| compound | symmetry | system | method | remark | off-centre shift of lanthanum relative to the lattice site [angstrom] |
|---|---|---|---|---|---|
| C | Fd-3m | La on C's site, neutral, 1 unpaired electron | r²SCAN | rough, as its electronic state depends on the k-points | 0.21 |
| B3 aluminum antimonide | - | La_Al, neutral, La relaxed off the site, like an interstitial beside a vacancy | r²SCAN | - | 1.14 |